When the (110) surface of La3Ni3Ge2 in Cmcm (7.8 Å film) is calculated with BEEF-vdW, the near-Fermi-level density of states (DOS, window half-width ≈ 0.2 eV) is 0.737 states/eV per atom.
When PdSr2(101) in I4/mcm, no. 140 (d_slab = 5.1 Å) is calculated with r2SCAN+SOC, the near-Fermi-level density of states (DOS, window half-width ≈ 0.2 eV) is 0.537 states/eV per atom.
We ran PBEsol on Co3Ni2Al5 in P4/mmm and found that its near-Fermi-level density of states (DOS, window half-width ≈ 0.2 eV) is 0.452 states/eV per atom.
We ran LDA on Ag2La3Zn in P4/mmm, no. 123 and found that its near-Fermi-level density of states (DOS, window half-width ≈ 0.2 eV) is 1.049 states/eV per atom.